Calculated properties

Formula  Case  Functional  Remark  Result
reactant complex of the gas-phase ligand exchange IrCp(CO)2 + AlH3 → IrH(CO)2 + AlH2Cp  S = 0  PBE0-D3(BJ)//ωB97X-D3(BJ)  not checked against measurements  relative enthalpy at 298 K (vs. separated reactants) -82.5 kJ/mol
gaseous tris(dimethylamino)silane (SiH(NMe2)3)  Si atom (bonded to H and 3 N), free molecule  HSE06 ΔSCF on r2SCAN+rVV10 geometries  -  Si 2p3/2 core-electron binding energy (CEBE) relative to vacuum after calibration to a single measured line 106.21 eV; Si 2p3/2 binding energy shift relative to Si bonded to 4 H in gas-phase SiH4 -0.89 eV
amorphous HfO2 with 6.7 OH per nm²  C atom (bonded to 3 H and C; the higher in binding energy of 2 such) of intact adsorbed iPrOH, coverage 0.84 per nm²  r2SCAN on r2SCAN+rVV10 geometries  one small patch, and a learned potential made the glass  initial-state Bader charge of C (no core hole) 0.00 e; atoms-in-molecules (AIM) charge on C with the core vacancy present and its charge counted -1.12 e; core-hole-induced increase in the adsorbate's Bader electron count (overestimates CT) 0.10
substitutional C at the O site in amorphous HfO2 between two Ru(0001) electrodes  1.3 Å from the terminating plane of the electrode at interface 1, local bonding 3 Hf + 1 Ru, density per area 10.5×10¹³ cm⁻²  HSE06  one site in one model; the defect moves or rebonds away from this site; includes another atom's leaving its site; includes a wider rearrangement of the stack; its own relaxation would lower it; run without spin; not checked against measurements  E^f(E_F = E_F,electrode) with atomic chemical potentials μ from graphite and molecular O2 3.35 eV
one Ru atom on free-standing monolayer InSe with one Se vacancy in the upper face  where it lands from above  r2SCAN+rVV10  this method missed its lab check  height above the mid-plane of the sheet 2.89 Å
amorphous SiBCN with 8 at.% H (Si28B24N54C8H10 model)  reaction B-C + NH3 → B-NH2 + H-C of one molecule with one B-C bond, at one 1.64 Å bond picked for a low transition state and for a low product, with the attacked B bonded to 1 N and 2 C, and the leaving C to 2 B and 2 Si at angles of 91°, 117° and 121° to the bond  rev-vdW-DF2 on r2SCAN+rVV10 geometries  the same calculation in r2SCAN+rVV10 missed its lab check on reaction energies; the glass is a bond-switching model; this glass's gap and easiest reactions may be those of defects  energy of the product minus that of the free molecule plus the empty glass -1.83 eV
ferroelectric Pca2_1 Hf0.5Zr0.5O2(001) film sandwiched between Zr(0001) electrodes under short-circuit conditions  t_FE = 8 cation layers, ordered cations, hcp-Zr strained to the FE lattice, abrupt monodomain model, P vs. cubic fluorite  r2SCAN+rVV10  not checked against measurements  mean bulk cation–anion polar displacement along the out-of-plane direction 0.29 Å
Mo(C2H4)Cp2Cl adsorbed on Mo(110)  -  rev-vdW-DF2  this method missed its lab check; some starts fell apart, so it may be short-lived  formation energy taking Mo(s), CH4(g), HCl(g) and H2(g) as the reference states 6.98 eV